DFT results

According to r2SCAN on HSE06 geometries, B<sub>Mg</sub> in rock salt MgO (charge 0, spin 1/2, about C3v symmetry, nucleus: B with 3 O at 1.53 Å and 3 Mg at 2.53 Å, part of the defect and with the most spin) (remark: in a test radical the isotropic part was over 25% off the all-electron value) has an a<sub>iso</sub>(¹¹B) of 711 MHz and an axial part b of the boron-11 hyperfine tensor (where A∥ = a + 2b) of 38.2 MHz.
At the r2SCAN level, LiF(100) surface in Fm-3m, cubic (16.0 Å slab model cleaved across an interlayer gap of 1.99 Å, relaxed with (1×1) periodicity, each face ending in Li and F, F atom nearest the vacuum) shows a vertical shift from the bulk lattice site (positive towards the vacuum) of 0.03 Å, a displacement parallel to the surface from the ideal bulk site of 0.00 Å, a Bader charge of -0.91 e and a shortest F-Li interatomic distance of 1.996 Å.
According to ωB97M-V//ωB97X-D3(BJ), the gas-phase dissociation CHI2⁺ → CHI⁺ + I (remark: not checked against measurements) has an energy of dissociation at 0 K of 3.22 eV.
At the RPBE//rev-vdW-DF2 level, the splitting of surface-bound SiCl<sub>2</sub> into surface-bound SiCl and one chlorine adatom on the silicon/titanium-terminated (131) face of C54 TiSi<sub>2</sub> (a-axis shortest, c-axis longest) shows a forward activation barrier from the adsorbed reactant of 0.01 eV and an E<sub>TS</sub> relative to the gas-phase reactant of -2.52 eV.
According to ωB97X-D3(BJ), gaseous Sb(vinyl)⁻ (doublet, anion of: vinylantimony) has a Hirshfeld charge q(Sb) of -0.59 e, a Hirshfeld group charge q(CH=CH₂) of -0.41 e, an integrated spin density on the Sb atom (Hirshfeld partitioning) of 0.93 and a Hirshfeld ρ<sub>spin</sub>(vinyl) of 0.07.
At the scalar-relativistic ωB97M-V level, the P–Mn pair (neutral atoms, isolated) (lowest state found, head-on (180° c.m. scattering), c.m. energies) (remark: not checked against measurements) shows a closest-approach distance at 1000 eV of 0.4572 Å and a closest-approach distance at 3000 eV of 0.3015 Å.
At the optB88-vdW//r2SCAN+rVV10 level, the reaction Hf(MeCp)2Me(OMe) → Hf(MeCp)2(OMe)* + Me* (Hf(MeCp)2Me(OMe) = methoxo(methyl)bis(methylcyclopentadienyl)hafnium) at a full inhibitor layer of (dimethylamino)trimethylsilane (bound by SiMe3(NMe2) → SiC5H14N* + ½ H2; 2.0 per nm²) on bare W(110) (1.48 nm² cell) (remark: not checked against measurements; an unconfirmed saddle; the inhibitors move aside, over an unknown barrier) shows an energy of the transition state with respect to the separated reactants of 1.07 eV, an activation barrier from the adsorbed state of 1.85 eV and a shift of the transition-state energy by the inhibitor, inhibited less uninhibited surface, each at its best site of 3.48 eV.
At the r2SCAN level, H<sub>i</sub> in Ti<sub>2</sub>N in P4<sub>2</sub>/mnm, tetragonal (H at its preferred site, with 4 Ti in its coordination shell) (remark: rough, from a coarse k-mesh) shows a defect relaxation volume of 0.7 Å³.